Calculated properties

| formula | symmetry | functional | Ni–Ni nearest-neighbor distance [Å] | first-neighbor distance r(Y–Ni) [Å] | first-neighbor distance r(Ca–Ni) [Å] |
|---|---|---|---|---|---|
| Ni$_8$Y$_3$Ca | R3m, No. 160 | DFT (r2SCAN) | 2.50 | 2.91 | 2.95 |